Computed values

Mo(110), with half a layer of O in threefold hollows (2×1), one impact of a neutral 50 eV Ar atom, incident along the normal, aimed at a point 0.1 Å from the highest atom, which is O, on a line that passes 0.10 Å from O 1.1 Å above the top and 1.65 Å from Mo at the top, slab at 0 K
functional: r2SCAN+rVV10 on r2SCAN geometries
remark: not checked against measurements; one trajectory, not a mean
residual energy change ΔE (relaxed slab and departed species at rest minus unperturbed slab and free projectile): 4.06 eV

clean Si(100)-p(2×2) with buckled dimers, one impact of a neutral 50 eV Ne atom, incident along the normal, on a line that passes 1.79 Å from Si at the top and 0.84 Å from Si 1.4 Å below the top, slab at 0 K
functional: r2SCAN+rVV10 on r2SCAN geometries
remark: not checked against measurements; not converged with the k-mesh; one trajectory, not a mean
energy of the relaxed slab containing the Ne, plus the ejecta at rest, minus that of the untouched slab and the free projectile: 9.47 eV

hydroxylated monoclinic HfO2 (-111) with terminal and bridging OH densities of 2.3 and 2.3 nm⁻², one impact of a neutral 25 eV Ar atom, incident along the normal, on a line that passes 0.89 Å from O 1.8 Å below the top and 1.97 Å from O 1.3 Å below the top, slab at 0 K
functional: RPBE on r2SCAN geometries
remark: not checked against measurements; one trajectory, not a mean; too near zero to tell its sign
residual energy change ΔE (relaxed slab and departed species at rest minus unperturbed slab and free projectile): 0.22 eV

α-cristobalite SiO2(101) at a coverage of 4.9 F/nm², one impact of a neutral 50 eV Ar atom, incident along the normal, on a line that passes 0.67 Å from F 0.9 Å above the top and 1.21 Å from Si 0.6 Å below the top, slab at 0 K
functional: r2SCAN
remark: not checked against measurements; one trajectory, not a mean
residual energy change ΔE (relaxed slab and departed species at rest minus unperturbed slab and free projectile): 3.39 eV

monolayer of WSe2, one impact of a neutral 25 eV Ar atom, incident along the normal, aimed at a point 0.1 Å from the highest atom, which is Se, on a line that passes 0.10 Å from Se at the top and 1.81 Å from W 1.7 Å below the top, slab at 0 K
functional: r2SCAN+rVV10 on r2SCAN geometries
remark: not checked against measurements; one trajectory, not a mean
residual energy change ΔE (relaxed slab and departed species at rest minus unperturbed slab and free projectile): 5.59 eV